FH2RbSr [P4/mmm]; r²SCAN; ⟨V_Bader⟩(Rb): 31.5 Å^3; ⟨V_Bader⟩(Sr): 19.0 Å^3; ⟨V_Bader⟩(H): 19.0 Å^3; ⟨V_Bader⟩(F): 20.1 Å^3